Computed values

amorphous SiO2 surface with an OH density of 4.1 nm⁻², bis(hexafluoroacetylacetonato)copper adsorbed on a full inhibitor layer of (dimethylamino)trimethylsilane (bound by SiMe3(NMe2) + H* → SiC3H9* + C2H7N; 2.8 per nm²), 1.45 nm² periodic slab, gas held at 10 Pa by transition-state theory on HSE06-D3(BJ)//r2SCAN+rVV10 (remark: not checked against measurements; crowded by its periodic images; one patch of a glass that a learned potential made; the slab has a lower form; with estimated vibrations) => log10(θ) at adsorption-desorption equilibrium for the intact molecule, 250 °C, reactions ignored -8.4
clean ruthenium (0001) surface, tetrakis(dimethylamido)hafnium adsorbed on a full inhibitor layer of butyltrihydroxysilane (bound by Si(nBu)(OH)3 → SiC4H11O3* + ½ H2; 5.1 per nm²), 1.57 nm² periodic slab, gas held at 10 Pa by transition-state theory on r2SCAN+rVV10 (remark: not checked against measurements; with estimated vibrations) => log10(θ) at adsorption-desorption equilibrium for the intact molecule, 250 °C, reactions ignored -9.6
amorphous HfO2 with 6.7 OH per nm², dimethylbis(methylcyclopentadienyl)hafnium adsorbed on a full inhibitor layer of acetylacetone (enol) (bound by Hacac + OH* → C5H7O2* + H2O; 3.3 per nm²), less one molecule per cell,, 1.19 nm² cell, gas at 10 Pa by transition-state theory on ωB97M-V//r2SCAN+rVV10 (remark: not checked against measurements; one patch of a glass that a learned potential made; with estimated vibrations) => log10(θ) at adsorption-desorption equilibrium for the intact molecule, 250 °C, reactions ignored -7.5
clean copper (111) surface, tris(dimethylamino)silane adsorbed on a full inhibitor layer of aniline (bound by aniline → C6H6N* + ½ H2; 5.4 per nm²), less one molecule per cell,, 1.48 nm² periodic slab, gas held at 10 Pa by transition-state theory on rev-vdW-DF2//r2SCAN+rVV10 (remark: not checked against measurements; with estimated vibrations) => log10(θ) at adsorption-desorption equilibrium for the intact molecule, 250 °C, reactions ignored -10.5
clean TiN(100) surface, bis(cyclopentadienyl)cobalt adsorbed, 1.16 nm² periodic slab, gas held at 10 Pa by transition-state theory on optB88-vdW//r2SCAN+rVV10 (remark: not checked against measurements) => log10(θ) at adsorption-desorption equilibrium for the intact molecule, 250 °C, reactions ignored -4.5
clean tungsten (110) surface, tetrakis(dimethylamido)hafnium adsorbed on a full inhibitor layer of octylphosphonic acid (bound by OctPO3H2 → PC8H18O3* + ½ H2; 5.4 per nm²), 1.48 nm² periodic slab, gas held at 10 Pa by transition-state theory on rev-vdW-DF2//r2SCAN+rVV10 (remark: not checked against measurements; with estimated vibrations) => log10(θ) at adsorption-desorption equilibrium for the intact molecule, 250 °C, reactions ignored -10.9
(0001)-oriented β-Si3N4 surface exposing 6.0 Si-H sites/nm² and 6.0 NH sites/nm², tricarbonyl(2,3-dimethylbutadiene)ruthenium adsorbed, 1.50 nm² periodic slab, gas held at 10 Pa by transition-state theory on optB88-vdW//r2SCAN+rVV10 (remark: not checked against measurements) => log10(θ) at adsorption-desorption equilibrium for the intact molecule, 250 °C, reactions ignored -7.6